First-principles data

With CCSD(T)//ωB97X-D3(BJ), we obtain for the gas-phase dissociative electron attachment e⁻ + Se(NMe2) → Se + NMe2⁻ (remark: not checked against measurements) an E_th (thermochemical, 0 K) of 1.93 eV.
Calculations on the gas-phase dissociative electron attachment e⁻ + BH(NMe2)2 → BH(NMe2) + NMe2⁻ with ωB97M-V//ωB97X-D3(BJ) (remark: not checked against measurements) yield an E_th (thermochemical, 0 K) of 4.39 eV.
With r2SCAN-D4//ωB97X-D3(BJ), we obtain for the gas-phase dissociative electron attachment e⁻ + OsI3 → OsI2 + I⁻ (remark: not checked against measurements) an E_th (thermochemical, 0 K) of -0.53 eV.
With r2SCAN-D4//ωB97X-D3(BJ), we obtain for dissociative electron ionisation of an isolated SnH(SiH3) molecule into SnH⁺, neutral SiH3 and 2 outgoing electrons (remark: not checked against measurements) an E_th (thermochemical, 0 K) of 9.51 eV.
With r2SCAN-D4//ωB97X-D3(BJ), we obtain for the gas-phase dissociative ionization e⁻ + CoCp(C2H4) → CoCp⁺ + C2H4 + 2 e⁻ (remark: not checked against measurements) an E_th (thermochemical, 0 K) of 8.94 eV.
Calculations on the SiH2ClSiH2⁺ (rearranged) + H + 2e⁻ channel in the electron ionization of gas-phase Si2H5Cl (parent molecule: chlorodisilane) with PBE0-D3(BJ)//ωB97X-D3(BJ) (remark: not checked against measurements) yield an E_th (thermochemical, 0 K) of 10.86 eV.
With B2GP-PLYP-D3(BJ)//ωB97X-D3(BJ), we obtain for the gas-phase dissociative electron attachment e⁻ + HfCp2H2 → HfCp2H + H⁻ (remark: not checked against measurements) an E_th (thermochemical, 0 K) of 2.59 eV.
With ωB97M-V//ωB97X-D3(BJ), we obtain for the gas-phase ion-pair formation e⁻ + La(OH)2 → La(OH)⁺ + OH⁻ + e⁻ (remark: not checked against measurements) an E_th (thermochemical, 0 K) of 8.76 eV.